1. pristine (0001) facet of α-phase Al<sub>2</sub>O<sub>3</sub>, surface Al atom (bonded to 3 O, and to O of the adsorbate; 0.3 Å above the adsorbate-free surface's top heavy atom; one of 2 alike) beside intact adsorbed CoCp(CO)2, adsorbed at a surface density of 0.73 × 10¹⁴ per cm²: HSE06 ΔSCF on r²SCAN+rVV10 geometries (remark: its lab check passed, but had no case like this) ΔBE(Al 2p3/2) vs. the substrate peak 0.13 eV